Simulation summary

PBEsol gives CsCl-type TlBr (Pm-3m) a C33 of 43.5 GPa, a C44 of 10.3 GPa and a C66 of 10.3 GPa. As measured, it has a C44 of 7.56 GPa (cubic, single crystal, 293 K). SCAN predicts that orthorhombic ZnSb has a C33 of 101 GPa, a C44 of 21.7 GPa and a C66 of 36.9 GPa.